Relaxed structures from a DFT study of Ta(NtBu)(NEt2)3 adsorbed on fluorinated rutile SnO2(110), with 4.7 terminal F and 4.7 bridging F per nm²

They can include metastable forms and reference structures, such as a clean host or a free molecule. Learned potentials proposed many of the starting structures, and made any amorphous part.

A slab (C16F32H39N4O112Sn64Ta), relaxed in r2SCAN+rVV10 with the first 104 atoms held:
268
Lattice="14.4465 0 0 -6.2327 11.8843 0 0 0 38" pbc="T T F"
F 0.001 -0.001 5
F 2.834 1.485 5
F 5.666 2.97 5
F 8.499 4.456 5
F -3.115 5.941 5
F -0.283 7.427 5
F 2.55 8.912 5
F 5.382 10.398 5
F 7.221 0.004 5.769
F 10.053 1.489 5.769
F -1.56 2.974 5.769
F 1.272 4.46 5.769
F 4.104 5.946 5.769
F 6.937 7.431 5.769
F -4.677 8.917 5.769
F -1.844 10.402 5.769
Sn -0.003 0.004 6.896
Sn 2.83 1.49 6.896
Sn 5.662 2.975 6.896
Sn 8.495 4.461 6.896
Sn -3.119 5.946 6.896
Sn -0.287 7.432 6.896
Sn 2.546 8.918 6.896
Sn 5.378 10.403 6.896
O 12.404 0.45 7.004
O 4.869 1.046 7.01
O 0.79 1.935 7.004
O 7.701 2.531 7.01
O 3.623 3.421 7.004
O 10.534 4.017 7.01
O 6.455 4.906 7.004
O -1.08 5.502 7.01
O 9.288 6.392 7.004
O 1.752 6.988 7.01
O -2.326 7.877 7.004
O 4.585 8.473 7.01
O 0.506 9.363 7.004
O 7.417 9.959 7.01
O 3.339 10.848 7.004
O -4.197 11.444 7.01
Sn 8.637 0.747 7.099
Sn 11.469 2.233 7.099
Sn -0.145 3.718 7.099
Sn 2.688 5.204 7.099
Sn 5.52 6.689 7.099
Sn 8.353 8.175 7.099
Sn -3.261 9.661 7.099
Sn -0.429 11.146 7.099
O 7.22 0.006 8.351
O 10.052 1.491 8.351
O -1.562 2.977 8.351
O 1.271 4.463 8.351
O 4.103 5.948 8.351
O 6.936 7.434 8.351
O -4.678 8.919 8.351
O -1.845 10.405 8.351
O -0.003 0.005 8.982
O 2.829 1.491 8.982
O 5.662 2.977 8.982
O 8.494 4.462 8.982
O -3.12 5.948 8.982
O -0.287 7.433 8.982
O 2.546 8.919 8.982
O 5.378 10.404 8.982
Sn 1.414 0.747 10.277
Sn 4.246 2.232 10.277
Sn 7.079 3.718 10.277
Sn 9.912 5.204 10.277
Sn -1.702 6.689 10.277
Sn 1.13 8.175 10.277
Sn 3.963 9.66 10.277
Sn 6.795 11.146 10.277
Sn 7.221 0.004 10.414
O 5.2 0.414 10.362
O 12.073 1.081 10.362
Sn 10.053 1.49 10.414
O 8.033 1.899 10.362
O 0.459 2.567 10.362
Sn -1.561 2.976 10.414
O 10.865 3.385 10.362
O 3.292 4.052 10.362
Sn 1.272 4.461 10.414
O -0.749 4.87 10.362
O 6.125 5.538 10.362
Sn 4.104 5.947 10.414
O 2.084 6.356 10.362
O 8.957 7.024 10.362
Sn 6.937 7.432 10.414
O 4.916 7.842 10.362
O -2.657 8.509 10.362
Sn -4.677 8.918 10.414
O 7.749 9.327 10.362
O 0.176 9.995 10.362
Sn -1.845 10.403 10.414
O -3.865 10.813 10.362
O 3.008 11.48 10.362
O -0.003 0.005 11.594
O 2.83 1.49 11.594
O 5.662 2.976 11.594
O 8.495 4.461 11.594
O -3.119 5.947 11.594
O -0.286 7.433 11.594
O 2.546 8.918 11.594
O 5.378 10.404 11.594
O 7.22 0.006 12.463
O 10.055 1.493 12.467
O -1.56 2.977 12.468
O 1.27 4.463 12.467
O 4.104 5.946 12.466
O 6.936 7.434 12.467
O 9.768 8.918 12.468
O -1.849 10.402 12.466
Sn -0.004 0.006 13.629
Sn 2.828 1.487 13.624
Sn 5.661 2.976 13.618
Sn 8.498 4.461 13.622
Sn -3.119 5.949 13.628
Sn -0.287 7.432 13.626
Sn 2.546 8.919 13.624
Sn 5.379 10.404 13.627
O 12.421 0.414 13.716
O 4.851 1.079 13.716
O 0.81 1.898 13.717
O 7.682 2.565 13.717
O 3.641 3.381 13.72
O 10.518 4.052 13.716
O 6.477 4.868 13.722
O -1.099 5.54 13.722
O 9.307 6.355 13.716
O 1.733 7.026 13.726
O -2.305 7.844 13.715
O 4.565 8.511 13.725
O 0.526 9.328 13.713
O 7.397 9.996 13.723
O 3.357 10.814 13.713
O -4.216 11.477 13.716
Sn 8.637 0.748 13.764
Sn 11.472 2.234 13.779
Sn -0.145 3.718 13.781
Sn 2.687 5.203 13.778
Sn 5.521 6.69 13.777
Sn 8.353 8.175 13.781
Sn -3.264 9.659 13.779
Sn -0.429 11.145 13.763
O 10.043 1.483 15.098
O 12.886 2.967 15.102
O 1.27 4.462 15.097
O 4.104 5.946 15.092
O 6.936 7.434 15.097
O -4.672 8.914 15.101
O -1.833 10.407 15.098
O 0.992 11.879 15.091
O 14.437 0.013 15.718
O 2.832 1.466 15.712
O 5.666 2.961 15.699
O 8.513 4.447 15.708
O -3.12 5.956 15.715
O -0.295 7.454 15.716
O 2.533 8.945 15.716
O 5.366 10.423 15.718
Sn 4.238 2.235 16.926
Sn 7.077 3.729 16.916
Sn 1.134 8.168 16.944
Sn 3.967 9.655 16.947
Sn 1.407 0.748 16.962
Sn 9.916 5.211 16.957
Sn -1.703 6.687 16.954
Sn 6.796 11.147 16.957
O 12.074 1.04 17.136
O 7.983 1.92 17.143
O 0.478 2.531 17.111
O 10.845 3.422 17.097
O 3.309 4.015 17.086
O -0.767 4.904 17.101
O 6.145 5.503 17.086
O 2.072 6.392 17.101
O 8.975 6.989 17.107
O 4.894 7.872 17.103
O -2.626 8.481 17.126
O 7.73 9.362 17.104
O -3.884 10.851 17.098
Sn 7.222 0.002 17.15
O 5.21 0.459 17.151
Sn 10.049 1.504 17.159
Sn -1.561 2.975 17.179
Sn 1.27 4.461 17.172
Sn 4.106 5.942 17.165
Sn 6.937 7.435 17.172
Sn -4.677 8.917 17.179
O 0.208 9.972 17.183
Sn -1.854 10.41 17.159
O 3.008 11.442 17.18
F 14.441 0.003 18.318
F 2.844 1.496 18.309
F 5.65 2.998 18.284
F 8.491 4.454 18.303
F -3.115 5.949 18.315
F -0.271 7.411 18.306
F 2.559 8.893 18.316
F 5.387 10.38 18.312
F 9.922 1.566 19.084
F 12.854 2.965 19.097
F 1.296 4.469 19.09
F 4.135 5.887 19.089
F 6.92 7.406 19.091
F -4.653 8.931 19.096
F -1.857 10.504 19.086
F 1.007 11.883 19.232
H 7.582 2.843 19.774
H 0.919 9.588 19.888
H 4.12 11.375 20.019
H 4.601 2.905 20.221
H -0.617 8.842 20.171
H 2.769 10.288 20.196
H 5.977 4.732 20.351
H 4.053 0.415 20.466
H 1.318 7.283 20.599
C 0.288 9.177 20.678
C 7.206 2.987 20.802
H 7.638 5.075 20.796
H 4.719 9.045 20.824
C 3.529 10.834 20.761
N 6.223 1.943 21.01
C 6.788 4.428 21.014
C 4.845 2.32 21.125
H 2.872 1.498 21.207
H 10.708 2.186 21.19
H 11.754 0.785 21.271
C 3.902 1.146 21.264
C 0.994 8.007 21.35
H -2.784 9.916 21.294
Ta 7.118 0.09 21.434
H 8.095 2.735 21.404
C 4.405 9.836 21.508
H -2.172 8.294 21.588
N -0.088 10.272 21.58
N 2.851 11.826 21.602
C 11.096 1.423 21.862
H 4.716 3.05 21.938
H 1.875 8.343 21.901
H 5.307 10.303 21.903
H 6.477 4.619 22.043
H 0.334 7.482 22.042
C -2.336 9.269 22.048
H 4.039 0.642 22.222
H 3.864 9.375 22.337
C 9.974 0.638 22.53
H 11.705 1.902 22.631
C -1.051 9.868 22.608
H -3.049 9.129 22.862
N 6.799 0.718 23.12
H 9.361 1.314 23.125
H -1.283 10.752 23.198
H 4.171 11.788 23.225
H -0.574 9.15 23.288
H 6.572 3.356 23.786
H 4.529 1.872 24.132
H 8.191 2.761 24.178
C 6.604 1.28 24.408
C 7.14 2.717 24.463
H 4.729 0.254 24.825
C 5.125 1.27 24.818
H 8.467 0.394 25.125
H 0.811 11.245 25.337
C 7.408 0.387 25.381
H 7.038 3.115 25.474
H 5.015 1.688 25.82
H 7.282 0.768 26.397

A slab (C16F32H39N4O112Sn64Ta), relaxed in r2SCAN+rVV10 with the first 104 atoms held:
268
Lattice="14.4465 0 0 -6.2327 11.8843 0 0 0 38" pbc="T T F"
F 0.001 -0.001 5
F 2.834 1.485 5
F 5.666 2.97 5
F 8.499 4.456 5
F -3.115 5.941 5
F -0.283 7.427 5
F 2.55 8.912 5
F 5.382 10.398 5
F 7.221 0.004 5.769
F 10.053 1.489 5.769
F -1.56 2.974 5.769
F 1.272 4.46 5.769
F 4.104 5.946 5.769
F 6.937 7.431 5.769
F -4.677 8.917 5.769
F -1.844 10.402 5.769
Sn -0.003 0.004 6.896
Sn 2.83 1.49 6.896
Sn 5.662 2.975 6.896
Sn 8.495 4.461 6.896
Sn -3.119 5.946 6.896
Sn -0.287 7.432 6.896
Sn 2.546 8.918 6.896
Sn 5.378 10.403 6.896
O 12.404 0.45 7.004
O 4.869 1.046 7.01
O 0.79 1.935 7.004
O 7.701 2.531 7.01
O 3.623 3.421 7.004
O 10.534 4.017 7.01
O 6.455 4.906 7.004
O -1.08 5.502 7.01
O 9.288 6.392 7.004
O 1.752 6.988 7.01
O -2.326 7.877 7.004
O 4.585 8.473 7.01
O 0.506 9.363 7.004
O 7.417 9.959 7.01
O 3.339 10.848 7.004
O -4.197 11.444 7.01
Sn 8.637 0.747 7.099
Sn 11.469 2.233 7.099
Sn -0.145 3.718 7.099
Sn 2.688 5.204 7.099
Sn 5.52 6.689 7.099
Sn 8.353 8.175 7.099
Sn -3.261 9.661 7.099
Sn -0.429 11.146 7.099
O 7.22 0.006 8.351
O 10.052 1.491 8.351
O -1.562 2.977 8.351
O 1.271 4.463 8.351
O 4.103 5.948 8.351
O 6.936 7.434 8.351
O -4.678 8.919 8.351
O -1.845 10.405 8.351
O -0.003 0.005 8.982
O 2.829 1.491 8.982
O 5.662 2.977 8.982
O 8.494 4.462 8.982
O -3.12 5.948 8.982
O -0.287 7.433 8.982
O 2.546 8.919 8.982
O 5.378 10.404 8.982
Sn 1.414 0.747 10.277
Sn 4.246 2.232 10.277
Sn 7.079 3.718 10.277
Sn 9.912 5.204 10.277
Sn -1.702 6.689 10.277
Sn 1.13 8.175 10.277
Sn 3.963 9.66 10.277
Sn 6.795 11.146 10.277
Sn 7.221 0.004 10.414
O 5.2 0.414 10.362
O 12.073 1.081 10.362
Sn 10.053 1.49 10.414
O 8.033 1.899 10.362
O 0.459 2.567 10.362
Sn -1.561 2.976 10.414
O 10.865 3.385 10.362
O 3.292 4.052 10.362
Sn 1.272 4.461 10.414
O -0.749 4.87 10.362
O 6.125 5.538 10.362
Sn 4.104 5.947 10.414
O 2.084 6.356 10.362
O 8.957 7.024 10.362
Sn 6.937 7.432 10.414
O 4.916 7.842 10.362
O -2.657 8.509 10.362
Sn -4.677 8.918 10.414
O 7.749 9.327 10.362
O 0.176 9.995 10.362
Sn -1.845 10.403 10.414
O -3.865 10.813 10.362
O 3.008 11.48 10.362
O -0.003 0.005 11.594
O 2.83 1.49 11.594
O 5.662 2.976 11.594
O 8.495 4.461 11.594
O -3.119 5.947 11.594
O -0.286 7.433 11.594
O 2.546 8.918 11.594
O 5.378 10.404 11.594
O 7.221 0.005 12.464
O 10.054 1.491 12.465
O -1.558 2.978 12.466
O 1.272 4.46 12.466
O 4.105 5.947 12.466
O 6.938 7.431 12.466
O -4.677 8.918 12.466
O -1.846 10.402 12.467
Sn -0.001 0.004 13.628
Sn 2.83 1.491 13.626
Sn 5.662 2.976 13.623
Sn 8.496 4.462 13.624
Sn -3.118 5.947 13.626
Sn -0.288 7.435 13.625
Sn 2.546 8.918 13.622
Sn 5.38 10.407 13.624
O 12.424 0.417 13.713
O 4.851 1.081 13.71
O 0.811 1.899 13.721
O 7.682 2.567 13.712
O 3.643 3.384 13.721
O 10.515 4.052 13.71
O 6.475 4.868 13.724
O -1.098 5.541 13.716
O 9.308 6.356 13.719
O 1.732 7.026 13.716
O -2.308 7.843 13.715
O 4.567 8.513 13.719
O 0.526 9.331 13.714
O 7.398 9.996 13.713
O 3.357 10.815 13.716
O -4.213 11.481 13.714
Sn 8.635 0.748 13.767
Sn 11.472 2.235 13.773
Sn -0.144 3.72 13.781
Sn 2.687 5.205 13.777
Sn 5.521 6.691 13.778
Sn 8.354 8.177 13.778
Sn -3.262 9.661 13.779
Sn -0.428 11.148 13.769
O 7.214 0.015 15.097
O 10.044 1.49 15.091
O 12.879 2.98 15.097
O 1.272 4.463 15.095
O 4.102 5.95 15.091
O 6.938 7.434 15.092
O -4.679 8.928 15.097
O -1.834 10.412 15.1
O 2.843 1.471 15.715
O 5.672 2.949 15.711
O 8.507 4.442 15.709
O -3.114 5.938 15.71
O -0.296 7.453 15.712
O 2.538 8.931 15.704
O 5.376 10.427 15.709
O -6.231 11.883 15.715
Sn 4.242 2.239 16.947
Sn 7.074 3.729 16.933
Sn 9.914 5.21 16.947
Sn 1.131 8.173 16.938
Sn 3.97 9.659 16.927
Sn 1.411 0.748 16.954
Sn -1.705 6.686 16.952
Sn 6.8 11.146 16.959
O 12.091 1.045 17.096
Sn 10.061 1.485 17.148
O 0.477 2.532 17.096
O 10.833 3.415 17.124
O 3.314 4.022 17.096
O -0.767 4.906 17.101
O 6.138 5.504 17.084
O 2.063 6.395 17.093
O 8.977 6.99 17.086
O 4.901 7.88 17.082
O -2.638 8.472 17.084
O 7.73 9.363 17.104
O -3.87 10.854 17.125
O 3.002 11.438 17.129
Sn 7.224 0.014 17.166
O 5.2 0.452 17.183
O 8.004 1.931 17.16
Sn -1.561 2.978 17.173
Sn 1.272 4.462 17.171
Sn 4.102 5.954 17.166
Sn 6.939 7.433 17.168
Sn -4.678 8.919 17.174
O 0.221 9.98 17.16
Sn -1.844 10.392 17.163
F -0.002 0.007 18.312
F 2.823 1.507 18.305
F 5.657 3.007 18.307
F 8.478 4.498 18.295
F 11.323 5.947 18.308
F -0.291 7.434 18.304
F 2.57 8.912 18.29
F 5.368 10.402 18.302
F 10.029 1.38 19.073
F 12.856 2.961 19.09
F 1.287 4.47 19.087
F 4.092 5.986 19.085
F 6.924 7.413 19.084
F -4.654 8.918 19.088
F -1.773 10.307 19.089
F 7.252 0.076 19.223
H 5.349 1.188 19.806
H 8.556 3.018 19.958
H 1.265 8.139 20.102
H -0.025 9.376 20.149
H 3.889 0.351 20.215
H 6.935 2.43 20.226
H 3.665 2.862 20.409
H 4.075 11.153 20.433
H 3.329 8.684 20.475
C 4.682 0.968 20.638
C 7.829 2.794 20.741
C 0.784 8.907 20.719
H 11.124 2.031 20.95
H 6.947 4.75 20.861
N 1.773 9.911 21.038
H 10.404 3.623 21.125
C 4.112 2.262 21.204
C 3.106 9.408 21.272
H 5.156 10.055 21.292
C 4.16 10.499 21.305
N 8.38 1.702 21.534
C 7.486 4.062 21.515
Ta 1.136 11.84 21.497
N 5.424 0.162 21.62
H -0.538 7.455 21.589
H -2.495 9.925 21.571
C 10.68 2.718 21.666
H 4.89 2.862 21.681
H -3.587 11.294 21.712
H 3.328 2.073 21.938
H 8.379 4.578 21.869
C 0.181 8.197 21.938
H 3.124 8.814 22.201
C -2.832 10.714 22.244
H 4.077 11.11 22.204
C 9.494 2.084 22.388
H 11.433 2.993 22.407
H 6.851 3.836 22.375
H 0.953 7.683 22.512
H -0.332 8.911 22.581
C -1.664 11.573 22.716
H 9.821 1.194 22.919
H 9.12 2.786 23.148
H -3.319 10.257 23.108
N 1.501 11.454 23.232
H 4.193 0.546 23.288
H -1.035 10.996 23.39
H 3.674 10.221 24.336
H 1.394 9.074 24.518
H 10.042 0.077 24.638
C 1.759 11.214 24.61
H -0.044 10.023 24.925
C 3.258 11.058 24.899
H 7.929 1.458 25.06
C 1.032 9.939 25.073
H 6.362 0.644 25.205
C 7.433 0.543 25.384
H 3.413 10.863 25.962
H 1.225 9.778 26.135
H 7.607 0.404 26.453

A slab (C16F32H39N4O112Sn64Ta), relaxed in r2SCAN+rVV10 with the first 104 atoms held:
268
Lattice="14.4465 0 0 -6.2327 11.8843 0 0 0 38" pbc="T T F"
F 0.001 -0.001 5
F 2.834 1.485 5
F 5.666 2.97 5
F 8.499 4.456 5
F -3.115 5.941 5
F -0.283 7.427 5
F 2.55 8.912 5
F 5.382 10.398 5
F 7.221 0.004 5.769
F 10.053 1.489 5.769
F -1.56 2.974 5.769
F 1.272 4.46 5.769
F 4.104 5.946 5.769
F 6.937 7.431 5.769
F -4.677 8.917 5.769
F -1.844 10.402 5.769
Sn -0.003 0.004 6.896
Sn 2.83 1.49 6.896
Sn 5.662 2.975 6.896
Sn 8.495 4.461 6.896
Sn -3.119 5.946 6.896
Sn -0.287 7.432 6.896
Sn 2.546 8.918 6.896
Sn 5.378 10.403 6.896
O 12.404 0.45 7.004
O 4.869 1.046 7.01
O 0.79 1.935 7.004
O 7.701 2.531 7.01
O 3.623 3.421 7.004
O 10.534 4.017 7.01
O 6.455 4.906 7.004
O -1.08 5.502 7.01
O 9.288 6.392 7.004
O 1.752 6.988 7.01
O -2.326 7.877 7.004
O 4.585 8.473 7.01
O 0.506 9.363 7.004
O 7.417 9.959 7.01
O 3.339 10.848 7.004
O -4.197 11.444 7.01
Sn 8.637 0.747 7.099
Sn 11.469 2.233 7.099
Sn -0.145 3.718 7.099
Sn 2.688 5.204 7.099
Sn 5.52 6.689 7.099
Sn 8.353 8.175 7.099
Sn -3.261 9.661 7.099
Sn -0.429 11.146 7.099
O 7.22 0.006 8.351
O 10.052 1.491 8.351
O -1.562 2.977 8.351
O 1.271 4.463 8.351
O 4.103 5.948 8.351
O 6.936 7.434 8.351
O -4.678 8.919 8.351
O -1.845 10.405 8.351
O -0.003 0.005 8.982
O 2.829 1.491 8.982
O 5.662 2.977 8.982
O 8.494 4.462 8.982
O -3.12 5.948 8.982
O -0.287 7.433 8.982
O 2.546 8.919 8.982
O 5.378 10.404 8.982
Sn 1.414 0.747 10.277
Sn 4.246 2.232 10.277
Sn 7.079 3.718 10.277
Sn 9.912 5.204 10.277
Sn -1.702 6.689 10.277
Sn 1.13 8.175 10.277
Sn 3.963 9.66 10.277
Sn 6.795 11.146 10.277
Sn 7.221 0.004 10.414
O 5.2 0.414 10.362
O 12.073 1.081 10.362
Sn 10.053 1.49 10.414
O 8.033 1.899 10.362
O 0.459 2.567 10.362
Sn -1.561 2.976 10.414
O 10.865 3.385 10.362
O 3.292 4.052 10.362
Sn 1.272 4.461 10.414
O -0.749 4.87 10.362
O 6.125 5.538 10.362
Sn 4.104 5.947 10.414
O 2.084 6.356 10.362
O 8.957 7.024 10.362
Sn 6.937 7.432 10.414
O 4.916 7.842 10.362
O -2.657 8.509 10.362
Sn -4.677 8.918 10.414
O 7.749 9.327 10.362
O 0.176 9.995 10.362
Sn -1.845 10.403 10.414
O -3.865 10.813 10.362
O 3.008 11.48 10.362
O -0.003 0.005 11.594
O 2.83 1.49 11.594
O 5.662 2.976 11.594
O 8.495 4.461 11.594
O -3.119 5.947 11.594
O -0.286 7.433 11.594
O 2.546 8.918 11.594
O 5.378 10.404 11.594
O 7.22 0.006 12.463
O 10.055 1.493 12.466
O -1.56 2.977 12.468
O 1.27 4.463 12.467
O 4.104 5.947 12.466
O 6.936 7.434 12.467
O -4.679 8.918 12.468
O -1.848 10.403 12.467
Sn -0.004 0.006 13.629
Sn 2.828 1.488 13.624
Sn 5.661 2.977 13.618
Sn 8.498 4.461 13.622
Sn -3.119 5.949 13.628
Sn -0.286 7.433 13.626
Sn 2.546 8.919 13.624
Sn 5.379 10.404 13.626
O 12.421 0.414 13.716
O 4.851 1.08 13.716
O 0.81 1.899 13.716
O 7.683 2.565 13.717
O 3.641 3.381 13.72
O 10.518 4.052 13.716
O 6.478 4.869 13.721
O -1.099 5.54 13.722
O 9.308 6.355 13.716
O 1.734 7.027 13.726
O -2.305 7.844 13.715
O 4.565 8.511 13.725
O 0.526 9.329 13.713
O 7.398 9.996 13.723
O 3.357 10.814 13.713
O -4.216 11.478 13.716
Sn 8.637 0.748 13.764
Sn 11.472 2.235 13.779
Sn -0.145 3.719 13.781
Sn 2.687 5.203 13.778
Sn 5.522 6.69 13.777
Sn 8.354 8.176 13.781
Sn -3.263 9.66 13.78
Sn -0.429 11.146 13.764
O 10.043 1.484 15.098
O 12.886 2.967 15.102
O 1.271 4.462 15.097
O 4.105 5.947 15.092
O 6.936 7.435 15.096
O -4.672 8.915 15.101
O -1.832 10.408 15.099
O 0.992 11.879 15.092
O 14.438 0.014 15.718
O 2.832 1.467 15.712
O 5.666 2.962 15.699
O 8.513 4.448 15.708
O -3.12 5.957 15.715
O -0.295 7.455 15.716
O 2.533 8.946 15.716
O 5.366 10.424 15.718
Sn 4.239 2.236 16.926
Sn 7.077 3.73 16.916
Sn 1.134 8.168 16.944
Sn 3.967 9.655 16.947
Sn 1.408 0.749 16.962
Sn 9.916 5.212 16.956
Sn -1.703 6.688 16.954
Sn 6.797 11.147 16.956
O 12.074 1.04 17.136
O 7.984 1.921 17.143
O 0.478 2.532 17.111
O 10.845 3.423 17.096
O 3.309 4.015 17.086
O -0.767 4.905 17.101
O 6.145 5.504 17.086
O 2.073 6.393 17.101
O 8.975 6.989 17.107
O 4.894 7.872 17.103
O -2.625 8.482 17.126
O 7.73 9.363 17.104
O -3.884 10.851 17.098
Sn 7.222 0.003 17.151
O 5.21 0.46 17.151
Sn 10.049 1.505 17.158
Sn -1.56 2.976 17.179
Sn 1.271 4.462 17.172
Sn 4.106 5.942 17.165
Sn 6.937 7.436 17.172
Sn -4.677 8.918 17.179
O 0.208 9.973 17.184
Sn -1.853 10.411 17.16
O 3.009 11.443 17.179
F 14.441 0.004 18.318
F 2.844 1.496 18.309
F 5.649 2.999 18.284
F 8.492 4.455 18.302
F -3.115 5.95 18.314
F -0.271 7.412 18.306
F 2.56 8.893 18.316
F 5.388 10.38 18.311
F 9.922 1.566 19.083
F 12.854 2.966 19.096
F 1.296 4.471 19.09
F 4.136 5.889 19.089
F 6.92 7.407 19.091
F -4.654 8.931 19.096
F -1.858 10.507 19.087
F 7.244 0.001 19.232
H 7.578 2.845 19.764
H 0.918 9.597 19.885
H 4.127 11.37 20.015
H 4.601 2.906 20.223
H -0.618 8.854 20.174
H 2.771 10.289 20.196
H 5.983 4.737 20.356
H 4.053 0.419 20.48
H 1.317 7.292 20.592
C 0.29 9.186 20.677
C 7.21 2.988 20.796
H 7.647 5.076 20.792
H 4.718 9.04 20.824
C 3.534 10.833 20.759
N 6.227 1.946 21.01
C 6.798 4.43 21.013
C 4.85 2.325 21.128
H 2.877 1.504 21.227
H 10.741 2.176 21.175
H 11.773 0.764 21.263
C 3.908 1.151 21.277
C 0.995 8.014 21.344
H -2.776 9.932 21.309
Ta 7.129 0.098 21.437
H 8.105 2.733 21.389
C 4.407 9.833 21.507
H -2.167 8.307 21.596
N -0.08 10.281 21.582
N 2.863 11.83 21.598
C 11.121 1.411 21.85
H 4.725 3.059 21.938
H 1.878 8.348 21.894
H 5.312 10.297 21.901
H 6.492 4.619 22.044
H 0.337 7.488 22.037
C -2.327 9.282 22.059
H 4.051 0.651 22.235
H 3.864 9.375 22.337
C 9.991 0.64 22.522
H 11.733 1.889 22.618
C -1.038 9.876 22.615
H -3.037 9.141 22.876
N 6.82 0.723 23.124
H 9.383 1.325 23.112
H -1.264 10.759 23.21
H 4.181 11.791 23.222
H -0.558 9.154 23.29
H 6.61 3.36 23.79
H 4.56 1.887 24.147
H 8.226 2.759 24.184
C 6.633 1.285 24.414
C 7.174 2.72 24.468
H 4.755 0.266 24.835
C 5.155 1.28 24.829
H 8.495 0.39 25.122
H 0.835 11.248 25.341
C 7.437 0.388 25.383
H 7.073 3.119 25.479
H 5.051 1.696 25.833
H 7.318 0.77 26.399
